First-principles data

Crystal; Space group; Method; Remark; Incompressibility [GPa]; experiment
GaCaSi3; Fmm2; MACE-MPA-0 (machine-learned potential); doubtful: it relaxed to a cell whose proportions differ from the given one's by over 8%; 55; -
Ga3In2As5; Imm2; MACE-MPA-0 (machine-learned potential); -; 56; -
TaScO4; I41md; DFT (PBEsol); -; 216; -
PtNiCo2Si8; P2/m; GFN1-xTB (tight binding); -; 128; -
Ga4InAs3Sb2; Cm; PET-OMAD-S (machine-learned potential); -; 54; -
PdFeSrGe2; I-4m2; MACE-MPA-0 (machine-learned potential); -; 70; -
CoIrGeSi; P21; PET-OMat-S (machine-learned potential); -; 141; -
Al4CdZnO8; F-43m; DFT-LDA; -; 199; -
ZnSiN2; R3m; MACE-MPA-0 (machine-learned potential); -; 163; -
CdCaAg4N2I2; I4/mmm; DFT (PBE); -; 62; -
Ni3Bi4; C2/m; MACE-MPA-0 (machine-learned potential); -; 76; -
CuFe3; Pm-3m; DFT (PBEsol); -; 173; -
NiMo; P4/mmm; SevenNet-l3i5 (machine-learned potential); -; 281; -
Pb3Sn3Ge6Si8; Pm; PET-MAD-S 1.6 (machine-learned potential); -; 59; -
Zn2Mg2Te3Se; R3m; DFT (PBEsol); -; 44; -
cubic InN; -; PET-MAD-S 1.6 (machine-learned potential); -; 138; InN (wurtzite, P63mc): bulk modulus = 140 GPa (300 K, adiabatic, derived from measured elastic constants)